Yttrium on the titanium site (YTi) in Heusler TiCo₂Al (#225) (1 in 8) was studied in rev-vdW-DF2, where its density of states N(E) averaged over approximately EF ± 0.4 eV equals 0.600 states/eV per atom, its spin polarization ratio near the Fermi energy equals 35.17 %, its net spin magnetization integrated over the cell equals 6.809 Bohr magnetons and its max. atomic spin moment ms equals 0.522 Bohr magnetons.